We ran r2SCAN+rVV10 on the band of the antisymmetric Si-H stretch of SiH3 bonded to Si (4 modes per cell) at the reacting site after the step Si2H6(g) → SiH3* + SiH3* (at an adatom and the nearest rest atom (bare Si and bare Si)) on clean Si(111)-2×2 with adatoms (1.5 nm² cell) (remark: the product may have lower forms) and found that its intensity-weighted centroid of the harmonic frequencies is 2207 cm^-1, its anharmonic wavenumber ν̃_anh (Morse approximation) is 2129 cm^-1 and its harmonic wavenumber after deuteration (H → D) is 1594 cm^-1.

We ran DFT-r2SCAN on a C-on-Si substitution neighboring H in an interstitial position in α-quartz SiO2 in P3221, #154 (charge -1, C1 symmetry, local vibrational mode: the 5th highest of 6, mainly a stretch of O-C, in a phonon gap) (remark: its lab check passed, but had no case like this) and found that its harmonic vibrational wavenumber is 992 cm^-1, its harmonic frequency with ¹³C substituted for ¹²C at the defect C atom is 981 cm^-1 and its ¹⁸O-labelled mode wavenumber in the harmonic approximation (label replacing one ¹⁶O at 1.41 Å from the C of the defect) is 970 cm^-1.